Calculated properties

PBEsol predicts that the (0 0 1) surface plane of monoclinic Mg2Y6C (C2/m, monoclinic) (slab thickness = 11.4 Å) has a work function of 3.68 eV. r²SCAN predicts that the (110) surface of CoAgAl2 (Fm-3m) (6.4 Å film) has a work function of 4.70 eV. PBEsol gives a thin film exposing the (100) face of Mn2ZrGe2 (film thickness ~8 Å, plane indexed on the ordered lattice, Fe replacing the outermost Mn atoms) a work function of 4.34 eV. PBEsol predicts that the (1 0 0) surface plane of monoclinic Co3Pt2Ni4 (C2/m, monoclinic) (slab thickness = 11.4 Å) has a work function of 4.79 eV. HISS predicts that the (1 0 0) surface plane of tetragonal Au4GaSnSb2 (I4/mmm, tetragonal) (slab thickness = 11.2 Å) has a work function of 4.63 eV. r2SCAN+rVV10 gives the (0 0 1) surface plane of orthorhombic BaNiGe (Cmce, orthorhombic) (slab thickness = 11.6 Å) a work function of 3.98 eV. PBEsol predicts that the (100) surface of Ag2Cu7 (C2/m) (15.6 Å film) has a work function of 4.52 eV. HSE06 gives the (10-10) surface plane of hexagonal MgYAl (P-62m, hexagonal) (slab thickness = 6.3 Å) a work function of 2.84 eV. r²SCAN predicts that the (0 0 1) surface plane of monoclinic Pt8PdAl2 (C2/m, monoclinic) (slab thickness = 11.9 Å) has a work function of 4.96 eV. r²SCAN gives the (1 1 1) surface plane of cubic Ni6In2C (Fm-3m, cubic) (slab thickness = 8.6 Å) a work function of 4.85 eV. r²SCAN predicts that the (1 0 0) surface plane of tetragonal Co2WSi2 (I4/mmm, tetragonal) (slab thickness = 5.3 Å) has a work function of 4.86 eV. HISS predicts that the (0 0 1) surface plane of cubic WRu12 (Im-3, cubic) (slab thickness = 10.7 Å) has a work function of 4.92 eV. r2SCAN+rVV10 predicts that the (001) surface of V3Zn2N (P4132) (8.1 Å film) has a work function of 4.15 eV. HSE06 gives the (1 0 0) surface plane of tetragonal Sc5Sb4S (I4/mmm, tetragonal) (slab thickness = 6.0 Å) a work function of 3.92 eV. PBEsol gives the (0 0 1) surface plane of tetragonal CeSF (P4/nmm, tetragonal) (slab thickness = 13.8 Å) a work function of 4.57 eV. r2SCAN+rVV10 predicts that the (1 0 0) surface plane of tetragonal LaCoGe3 (I4mm, tetragonal) (slab thickness = 8.6 Å) has a work function of 4.08 eV.